Calculated properties

We ran r²SCAN on tetragonal La2Mn3ZnGe4 (P-4m2) and found that its E_f is -0.63 eV atom⁻¹.
We ran r²SCAN on Hf4CO (P21/c) and found that its E_f is -1.30 eV atom⁻¹.